Calculated properties

[r2SCAN+rVV10] Fr₆STe₂ (Pnma, orthorhombic): E_form = -1.17 eV atom⁻¹
[r2SCAN+rVV10] Cr₂PtRb₂Te₄ (Fmmm, orthorhombic): E_form = -0.66 eV atom⁻¹
[diffusion Monte Carlo on cohesion (with LDA's fixed nodes, against r2SCAN)] Al₂CO (R3̄m, rhombohedral): change in cohesive energy on going from DFT to diffusion QMC = 0.01 eV atom⁻¹
[r2SCAN+rVV10] LaNbS4 (P-1): density = 4.60 g cm⁻³, decomposition energy (negative if stable) = 58 meV atom⁻¹, DOS at EF = 0.27 per eV per atom
[an optimally tuned hybrid with spin-orbit coupling] AlGeSe (P3̄m1, trigonal): theoretical band-gap energy = 1.23 eV
[DFT-r2SCAN] (1 1 1)-oriented F₆GePt surface (Fm3̄m, cubic): IP = 8.03 eV
[DFT-r2SCAN] (1 0 0)-oriented tetragonal Si₃V₅ surface: surface energy = 2.75 J/m^2
[DFT-r2SCAN] GeN₂Zn₂ (Pm, monoclinic): atomic volume = 12.3 Å³/atom
[PBEsol+DMFT at 600 K with a fixed double counting, paramagnetic] Al₂MnMo₂Ru₃ (Pn3̄m, cubic), double counting: fixed, bands: pbesol, kelvin: 600: charge gap of the paramagnetic DMFT solution = 0.0 eV, DFT+DMFT mass enhancement factor = 1.23, γ per formula unit (DMFT) = 8.6 mJ/(mol K²), max. long-lived local moment mz (DMFT, PM phase) = 0.42 μB, largest single-axis instantaneous local moment from dynamical mean-field theory = 2.03 μB
[r2SCAN+U] Ca₄O₅Ti (R3̄m, rhombohedral): atomic volume = 13.0 Å³/atom
[DFT-r2SCAN] Fe2Ga2Ge3 (I4/mmm): highest magnetic moment on any atom = 2.43 μB, saturation magnetisation μ_0M_s = 0.00 T, Fermi-level spin polarization magnitude = 0.00 %, lowest energy among non-FM spin configurations, referenced to FM = -114 meV per magnetic atom
[DFT-r2SCAN] B₂C₂Y (P4/mbm, tetragonal): E_form = -0.54 eV atom⁻¹